When Ti6ON2 (space group P42/mnm) is calculated with r2SCAN+rVV10, the formation energy is -1.67 eV/atom.

We ran HSE on Sr2CoNbO6 (space group Fm-3m) and found that its volume is 11.6 Å³/atom.

When tricopper silicide (space group P63/mmc) is calculated with GGA-PBEsol, the bulk modulus is 168 GPa.

We ran r²SCAN on the (130) surface of Ti2TaC3 (space group Immm) and found that its adsorption energy of whole H2O in r2SCAN is -0.66 eV.

We ran r²SCAN on WMg3O6 (space group R3) and found that its density is 5.58 g/cm³ and its cohesive energy is 5.78 eV/atom.

We ran r²SCAN on IrMgGe (space group Pnma) and found that its formation energy is -0.54 eV/atom.

When InAsTe3 (space group P21/c) is calculated with HSE, the computed band gap is 1.24 eV.

We ran r2SCAN+D4 on GeAs2Te4 (space group R-3m) and found that its barrier to sliding is 1.90 meV/Å² and its barrier to sliding, at the harder gap if there are two is 1.90 meV/Å².

We ran r²SCAN on the MnW2B2(221) surface (space group P4/mbm) and found that its surface energy is 3.41 J/m2.

We ran r²SCAN on the hexagonal AlPdY(11-21) surface (remark: on the YPd side of (11−21), next to Y) and found that its barrier to splitting adsorbed H2S in r2SCAN is 0.08 eV and its transition-state energy for splitting H2S in r2SCAN is -0.621 eV.

When Be8Cd8Si16BiAs31 (space group P1) is calculated with r²SCAN, the electron mass in the lightest direction is 0.38 mₑ, the electron mass in the heaviest direction is 0.43 mₑ, the electrons' distance to the next band at their edge is 0.02 eV, the electrons' least distance to the next band, among the states near their edge is 0.02 eV, the distance from the electrons' edge to the other spin's is 0.00 eV and the hole mass in the lightest direction is 0.21 mₑ.

We ran r²SCAN on InPt (space group P6/mmm) (no spin) and found that its density is 12.53 g/cm³, its cohesive energy is 4.63 eV/atom and its states at Fermi level is 0.242 per eV per atom.

When SnIn2CdAg2 (space group Fmm2) is calculated with r2SCAN+rVV10, the density is 8.60 g/cm³, the energy above competing phases is 48 meV/atom, the cohesive energy is 2.74 eV/atom and the states at Fermi level is 0.38 per eV per atom.

When Cs2HfO3 (space group Cmcm) is calculated with r²SCAN, the electronic permittivity by r2SCAN is 3.28.

We ran r²SCAN on Rh4La3P4 (space group Immm) and found that its volume is 18.6 Å³/atom.

We ran r2SCAN+rVV10 on La3Bi2Te (space group Immm) and found that its elongation of the equilibrium shape is 1, its flatness of the equilibrium shape is 1.004, its mean surface energy of the equilibrium shape is 0.64 J/m², its formation energy of a 5 nm particle is -1.301 eV per atom and its sphericity of the equilibrium shape is 0.81.

When Sc2CuKSe4 (space group Cmcm) is calculated with HSE, the computed band gap is 1.42 eV.

We ran r²SCAN on the calcium nitride(0001) surface (space group P-3m1) and found that its ionization potential is 2.26 eV.

When Ba2YNiPO3 (space group P4/nmm) is calculated with r²SCAN, the computed band gap is 0.00 eV.

We ran r²SCAN on wolframite-type scandium tantalate (space group P2/c) and found that its formation energy is -3.49 eV/atom.

We ran r²SCAN on the (001) surface of Ca2In2O5 (space group Pnma) and found that its surface energy is 1.13 J/m2.

When TiPd4In3 (space group I4/mmm) is calculated with r²SCAN, the formation energy is -0.60 eV/atom.

When Cu2ZnSiTe2Se2 (space group C2) is calculated with r2SCAN+rVV10, the volume is 23.5 Å³/atom.

When Mg2HgCdS4 (space group I-42m) is calculated with r2SCAN+rVV10, the volume is 23.8 Å³/atom.

When ordered Mg0.2Zn0.8O (space group Cmc21) is calculated with r²SCAN, the density is 5.14 g/cm³, the energy above competing phases is 20 meV/atom and the cohesive energy is 4.06 eV/atom.

We ran the Bethe-Salpeter equation (on r2SCAN's bands) on Mg4Nb2O9 (space group P-3c1) and found that its binding energy of the lowest singlet exciton by the Bethe-Salpeter equation is 1.210 eV, its height of the first bright exciton above the lowest singlet is 156 meV, its separation of the lowest singlet from the first that isn't dark is 48 meV and its height of the lowest singlet exciton above the lowest triplet is 188.5 meV.

We ran r²SCAN on Cd2Cu3O5 (space group Cmmm) and found that its volume is 11.5 Å³/atom.

We ran r²SCAN on the ordered Zr0.75Ti0.25N(01-18) surface (space group R-3m) (remark: on (01−18), O next to Zr, H to N and Zr) and found that its barrier to splitting adsorbed H2O in r2SCAN is 0.16 eV and its transition-state energy for splitting H2O in r2SCAN is -0.549 eV.

We ran r²SCAN on Al6Cu4La (space group P-6m2) and found that its density is 5.30 g/cm³, its energy above competing phases is 13 meV/atom, its cohesive energy is 4.10 eV/atom and its states at Fermi level is 0.25 per eV per atom.

When ZrCa6O8 (space group Fm-3m) is calculated with r2SCAN, Reuss's bound at 300 K, the Reuss bulk modulus at 300 K by r2SCAN is 102.8 GPa.

We ran r²SCAN on the (20-3) surface of Zr8CO3 (space group C2/m) and found that its work function is 3.65 eV.

We ran G0W0 with spin-orbit coupling on Ba2S3 (space group I41md) and found that its computed band gap is 3.37 eV.